DFT results

CrTiCN (P4/mmm) was studied in PBEsol (remark: not the ground state), where its magnetic moment equals 0.5 Bohr magnetons per atom. KCr11O17 (R3m) was studied in PBE+U, where its magnetic moment equals 1.1 Bohr magnetons per atom.